zinc-blende gallium phosphide [No. 216] by GW (G0W0 from LDA) -> computed lowest direct band-gap energy E$_{dir}$ 2.851 eV; vs experimental value: smallest direct gap = 2.78 eV (zincblende, 300 K, at zone centre)
In2GaPAs2 [Cm], +1% biaxial strain in the (001) plane by r2SCAN+D4 -> computed lowest direct band-gap energy E$_{dir}$ 0.573 eV
Ba3 O7 Ti2 [No. 42] by DFT-HSE06 -> computed lowest direct band-gap energy E$_{dir}$ 3.644 eV
ordered GeS$_{0.25}$Se$_{0.25}$Te$_{0.5}$ [No. 6] by rev-vdW-DF2 -> computed lowest direct band-gap energy E$_{dir}$ 0.597 eV
tetragonal perovskite BTO by GW (G0W0 from LDA) -> computed lowest direct band-gap energy E$_{dir}$ 3.977 eV; vs experimental value: smallest direct gap = 3.13 eV (tetragonal, single crystal, 298 K, from k^2 extrapolation, optical absorption edge)
Al1 La2 O6 Sc1 [No. 87], +1% biaxial strain in the (001) plane by DFT-HSE06 -> computed lowest direct band-gap energy E$_{dir}$ 5.045 eV
magnesium phosphide [No. 206] by HSE06@PBE -> computed lowest direct band-gap energy E$_{dir}$ 2.295 eV; vs experimental value: band gap = 1.6 eV (approximate value)
ordered WS$_{0.5}$Se$_{1.5}$ [No. 156] by DFT-PBE -> computed lowest direct band-gap energy E$_{dir}$ 1.306 eV
Ga2TeSe, sheet by DFT-HSE06 -> computed lowest direct band-gap energy E$_{dir}$ 1.986 eV
CoAs2 [P21/c], +1.5% shear strain between [010] and [001] by DFT-PBE -> computed lowest direct band-gap energy E$_{dir}$ 0.270 eV; vs experimental value: unstrained CoAs2 (P21/c): band gap = 0.35 eV (thermal gap, approximate)
potassium hexafluoroarsenate [No. 148] by DFT-PBE -> computed lowest direct band-gap energy E$_{dir}$ 5.302 eV
NaHS [P21/m] by GW (G0W0 from PBE) -> computed lowest direct band-gap energy E$_{dir}$ 5.321 eV
Mo1 S1 Se1, sheet, -1% biaxial strain in its plane by GFN1-xTB (tight binding) -> computed lowest direct band-gap energy E$_{dir}$ 1.494 eV
MgHfO3 [Pm-3m] by HSE06@PBE -> computed lowest direct band-gap energy E$_{dir}$ 2.680 eV
Mg2Zn3CdO6 [Cm], +3% uniaxial strain along [010] by HSE06@PBE -> computed lowest direct band-gap energy E$_{dir}$ 2.900 eV
rock-salt lead(II) sulfide by DFT (LDA) -> computed lowest direct band-gap energy E$_{dir}$ 0.356 eV; vs experimental value: smallest direct gap = 0.41 eV (rocksalt, 300 K, direct)
rhombohedral aluminum carbide, +3% uniaxial strain along [0001] by DFT-PBEsol -> computed lowest direct band-gap energy E$_{dir}$ 1.907 eV
Al1 B3 N4 [No. 187], at 6 GPa by GW (G0W0 from PBEsol) -> computed lowest direct band-gap energy E$_{dir}$ 3.661 eV
A-lanthana, at 3 GPa by PBE0@PBE -> computed lowest direct band-gap energy E$_{dir}$ 6.622 eV; vs experimental value: La2O3 (C-form, Ia-3): optical gap = 5.6 eV (film, onset of strong absorption, UV absorption edge)
β-silicon carbide by GW (G0W0 from PBE) -> computed lowest direct band-gap energy E$_{dir}$ 5.566 eV; vs experimental value: smallest direct gap = 6.0 eV (cubic, 300 K)
ordered Ge$_{0.5}$Si$_{0.5}$O$_{2}$ [No. 65] by DFT-PBE -> computed lowest direct band-gap energy E$_{dir}$ 2.428 eV
ordered Sn$_{0.5}$Ge$_{0.5}$O$_{2}$ [No. 65], +3% biaxial strain in the (001) plane, other dimensions held by DFT-r2SCAN -> computed lowest direct band-gap energy E$_{dir}$ 1.154 eV
Ge1 Hf1 O3 [No. 221] by DFT (LDA) -> computed lowest direct band-gap energy E$_{dir}$ 1.860 eV
Al1 Lu1 O6 Sc2 [No. 146] by DFT-HSE06 -> computed lowest direct band-gap energy E$_{dir}$ 6.590 eV
SrSnS2 [P21/c], on the lattice of BaSnS2 by DFT (LDA) -> computed lowest direct band-gap energy E$_{dir}$ 1.218 eV
ordered In$_{0.25}$Ga$_{0.75}$P$_{0.25}$As$_{0.75}$ [No. 6], -1.5% uniaxial strain along [010] by PBE0@PBE -> computed lowest direct band-gap energy E$_{dir}$ 1.587 eV
In3Ga2AlAs6 [Cm] by HSEsol -> computed lowest direct band-gap energy E$_{dir}$ 0.760 eV
NaCl-type calcium selenide by HSE06@PBE -> computed lowest direct band-gap energy E$_{dir}$ 4.171 eV; vs experimental value: smallest direct gap = 4.9 eV (NaCl type, single crystal, 2 K, direct gap at X point)
YAl5N6 [P-3m1], at 4 GPa by DFT-r2SCAN -> computed lowest direct band-gap energy E$_{dir}$ 1.551 eV
ordered SnS$_{0.5}$Se$_{1.5}$, sheet by WC -> computed lowest direct band-gap energy E$_{dir}$ 0.900 eV
chalcopyrite copper aluminum disulfide [No. 122] by DFT (LDA) -> computed lowest direct band-gap energy E$_{dir}$ 1.479 eV; vs experimental value: band gap = 3.49 eV (chalcopyrite, direct)
wurtzite aluminum nitride [No. 186], -0.75% biaxial strain in the (0001) plane by HSE06@PBE -> computed lowest direct band-gap energy E$_{dir}$ 5.553 eV; vs experimental value: unstrained AlN (wurtzite, P63mc): band gap = 6.2 eV (298 K)